Compound	Space group	System	Functional	Remark	Result
an extra Y atom in amorphous SiOₓ with x = 1.5	-	charge 0, mean over cells' lowest sites	DD-PBE0 on r²SCAN geometries	not checked against measurements; the glass is a bond-switching model	solution energy (atomic Y reference) -3.15 eV
cubic ScAl	Pm-3m	S bound to the Sc vacancy, S with 7 Sc and 3 Al neighbors, one Al leaving its site to form the antisite Al_Sc, incl. vacancy formation, μ_S from S$_2$(g), μ_Sc from pure Sc	r²SCAN+rVV10 on rescaled r²SCAN geometries	not checked against measurements	heat of solution without zero-point correction -0.48 eV; dissolution energy with r2SCAN zero-point correction -0.46 eV
hexagonal dipalladium silicide (Pd$_2$Si)	P-62m	Ti interstitial (Ti$_{i}$)	r2SCAN	not checked against measurements	solution energy of Ti relative to bulk Ti 0.05 eV
orthorhombic rhodium monosilicide (RhSi)	Pnma	Y-for-Rh substitution (Y$_{Rh}$)	r2SCAN	not checked against measurements; may not be converged with the cell's size	heat of solution of yttrium (references: bulk Y and bulk Rh) 2.77 eV